Simulation summary

1. MnRu3In4Sn4 (space group P4, tetragonal): BEEF-vdW (remark: doubtful: it includes the strain energy of another functional's geometry) formation energy 0.00 eV/atom
2. SrIrRh2Ga4 (space group R-3m), Ba substituting for Sr, 1 in 4: MACE-MPA-0 (machine-learned potential) substitution energy 0.18 eV
3. CsC2N5 (space group C2/c, monoclinic), (001) surface plane, 6.0 Å film: HSE06 hybrid DFT theoretical smallest direct gap 6.070 eV
4. Ba2Ag2AsSb (space group P-6m2, hexagonal), (11-20) surface plane, 7.0 Å film: SG4 E_vac − E_CBM 3.49 eV